First-principles data

Task: estimate the rev-vdW-DF2 result for neutral arsenic on the nickel site (AsNi) (10-fold site) in AsNi5Ti in #123 (28-atom host supercell).
Answer: electronic DOS in a window of about ±0.4 eV centered on the Fermi energy 0.625 states/eV per atom

Q: What does GGA-PBEsol give for a gallium dopant on an aluminum site (GaAl) (site 1 of 3) in Ag5Al3 in #160 (1 in every 12 substituted)?
A: The substitutional energy is 0.07 eV.

Task: estimate the HSE result for IrO4Ta(100) surface in #12 (5.9-Å-thick slab).
Answer: E_surf 1.01 J/m^2

Q: What does r²SCAN give for Au3La4Pb in #25?
A: The electronic DOS in a window of about ±0.4 eV centered on the Fermi energy is 0.919 states/eV per atom.

Task: estimate the GGA-PBEsol result for a bismuth dopant on a tin site (BiSn) (next to 2 Ge and 2 Sn) in GeSi2Sn in #25 (1 in every 8 substituted).
Answer: electronic DOS in a window of about ±0.4 eV centered on the Fermi energy 0.195 states/eV per atom

Q: What does r2SCAN+D3(BJ) give for a phosphorus dopant on a tellurium site (PTe) (site 1 of 3) in Pt2Se3Te3Ti in #156 (1 in every 12 substituted)?
A: The a-axis length is 3.840 Å, the unit cell dimension c is 16.43 Å, the ⟨d⟩ from the doped site to its 3 NNs is 2.388 Å and the ΔV/V (per-atom volumes) is -1.286 %.

Q: What does mBEEF give for the (100) surface of TaRh2Al in I4/mmm (10.1 Å film)?
A: The electronic DOS in a window of about ±0.2 eV centered on the Fermi energy is 0.608 states/eV per atom.

Q: What does LDA give for AgSn(100) surface in #87 (5.3-Å-thick slab) (remark: doubtful: it includes the strain energy of another functional's geometry)?
A: The E_surf is 0.83 J/m^2.

Task: estimate the r²SCAN result for a sheet of C3NH5Br in P-1 (2 layers).
Answer: E_vac − E_VBM 7.04 eV

Q: What does HSE give for AsCMo3 in #63?
A: The formation energy per atom is -0.09 eV/atom.

Q: What does rev-vdW-DF2 give for SnTe4Y2(001) surface in #12 (20.3-Å-thick slab)?
A: The E_vac − E_VBM is 4.97 eV.

Q: What does HSEsol give for AlFe2W(110) surface in #123 (4.0-Å-thick slab)?
A: The calculated VBM–CBM gap is 0.00 eV.

Q: What does vdW-DF-cx give for the (100) surface of Sc2O in I41/amd (10.9 Å film) (remark: doubtful: it includes the strain energy of another functional's geometry)?
A: The E_surf is 1.53 J/m^2.

Task: estimate the r²SCAN result for a neutral vacant strontium site (VSr) (10-fold site) in AlHO4Sr3 in #140 (36-atom cell, chemical potentials of the pure elements).
Answer: E_form 8.65 eV

Task: estimate the GGA-PBEsol result for MgCoF5 in C2/c (remark: not the ground state).
Answer: calculated largest spacing between adjacent energy levels near the Fermi level 0.263 eV and calculated energy of the lowest unoccupied state relative to the highest occupied state 0.263 eV

Task: estimate the GGA-PBEsol result for Fe2NbV in #123 (remark: without LO-TO splitting).
Answer: highest phonon wavenumber at q = 0 (without LO–TO splitting) 310 cm^-1

Task: estimate the r2SCAN+D3(BJ) result for the (100) surface of HfSi2C3 in Imm2 (4.8 Å film).
Answer: EA 4.18 eV

Task: estimate the rev-vdW-DF2 result for AlFe3I4Y4 in #8.
Answer: average distance from Al to its 3 nearest neighbors 2.415 Å and average distance from Fe to its 3 nearest neighbors 2.255 Å

Q: What does GGA-PBEsol give for TaTi3Co12 in Immm?
A: The energy of mixing ΔE_mix (reference states: TiCo3 and TaCo3, both in space group I4/mmm) is 2.197 meV per atom, the ν_VRH is 0.320, the polycrystalline longitudinal sound velocity is 5.952 km/s, the speed of sound (shear waves, polycrystal) is 3.065 km/s and the Debye temperature from elastic wave velocities is 453.6 K.

Task: estimate the GGA-PBEsol result for AlPd3Zn2Zr3 in #38 (remark: doubtful: it relaxed to a cell whose proportions differ from the given one's by over 8%).
Answer: electronic DOS in a window of about ±0.4 eV centered on the Fermi energy 0.669 states/eV per atom

Task: estimate the r2SCAN+rVV10 result for a lead dopant on a gallium site (PbGa) (site 4 of 4) in Ga4In2P5Sb in #8 (1 in every 12 substituted).
Answer: substitutional energy 1.97 eV

Task: estimate the HSEsol result for Fe2PtTa(100) surface in #119 (5.6-Å-thick slab).
Answer: calculated VBM–CBM gap 0.00 eV

Q: What does GGA-PBEsol give for a silicon dopant on an aluminum site (SiAl) (next to 3 C) in Al8C3N4 in #166 (3.12% Si-doped)?
A: The electronic DOS in a window of about ±0.4 eV centered on the Fermi energy is 0.058 states/eV per atom.

Q: What does r²SCAN give for a lead dopant on an indium site (PbIn) (site 3 of 3) in AlGa3In4N8 in #35 (1 in every 8 substituted)?
A: The a-axis length is 6.699 Å, the length of lattice vector b is 6.738 Å, the unit cell dimension c is 9.509 Å, the ⟨d⟩ from the doped site to its 4 NNs is 2.227 Å and the ΔV/V (per-atom volumes) is 1.481 %.